Task: estimate the r2SCAN+rVV10 result for the band of the torsion of OH bonded to Sn (one mode per cell) at the reacting site before the step Sn-O-H* + HfCl4 → Sn-O-HfCl3* + HCl (earlier: SnCl4 binds at O-H and loses Cl as HCl, then H2O replaces the grafted group's Cl with OH, releasing HCl (three times)) on α-cristobalite SiO$_{2}$(101) surface with 4.9 single silanol groups per nm² (in-plane cell area of 1.6 nm²) (remark: not checked against measurements; less sure, as it couples to atoms that were held).
Answer: surface-normal component of the infrared intensity per cell 8.8 km/mol

Task: estimate the PBEsol result for the band of the antisymmetric C-H stretch of CH2 bonded to C and N (mixed with the C-H stretch of CH3 bonded to N; 2 modes per cell) at the reacting site after the step N-Hf(NH2)(NEtMe)2* + NH3 → N-Hf(NH2)2(NEtMe)* + HNEtMe (earlier: Hf(NEtMe)4 binds at N-H and loses NEtMe as HNEtMe, then NH3 replaces the grafted group's NEtMe with NH2, releasing HNEtMe) on (0001) face of beta-Si$_{3}$N$_{4}$ carrying 6.0 NH$_{2}$ sites and 6.0 NH sites per nm² (in-plane cell area of 1.5 nm²) (remark: not checked against measurements; the product may have lower forms; rough, from few k-points).
Answer: I$_{IR}$ per cell (in-plane, x + y) 370 km/mol

Task: estimate the PBEsol result for the band of the Ge-B stretch of BH2 bonded to two Ge (the lower in wavenumber of 2 such; one mode per cell) at the reacting site after the step BH3(g) → BH2* + H* (at the two atoms of one dimer (bare Ge and bare Ge)) on clean Si(001)-2×1 (2.4 nm² cell) (remark: not checked against measurements; the product may have lower forms).
Answer: surface-normal component of the infrared intensity per cell 0.0 km/mol

Task: estimate the r2SCAN+rVV10 result for the band of the antisymmetric C-H stretch of CH3 bonded to Si (6 modes per cell) at the reacting site after the step SiMe3(NMe2) → SiMe3* + NMe2* on Ru(0001) with a (2×2) O adlayer at quarter-monolayer coverage in hcp hollows (in-plane cell area of 1.0 nm²) (remark: not checked against measurements; the product may have lower forms).
Answer: surface-normal component of the infrared intensity per cell 20 km/mol

Q: What does PBEsol give for the band of the O-H stretch of weakly hydrogen-bonded OH bonded to two Zn (one mode per cell) at the reacting site after the step O-H* + O-MoO2Cl* → (O)2MoO2* + HCl (earlier: MoO2Cl2 binds at O-H and loses Cl as HCl) on InGaZnO$_{4}$ (amorphous, surface OH: 6.9 nm⁻²) (in-plane cell area of 1.2 nm²) (remark: not checked against measurements; one small patch, and a learned potential made the glass; the product may have lower forms)?
A: The surface-normal component of the infrared intensity per cell is 15 km/mol.

Task: estimate the PBEsol result for the band of the rock of CH3 bonded to Si (mixed with the wag of SiH2 bonded to C and Ge; 2 modes per cell) at the reacting site after the step SiH3CH3(g) → SiH2CH3* + H* (at the two atoms of one dimer (bare Ge and bare Ge)) on clean Ge(001)-2×1 (2.6 nm² cell) (remark: not checked against measurements; the product may have lower forms).
Answer: surface-normal component of the infrared intensity per cell 100 km/mol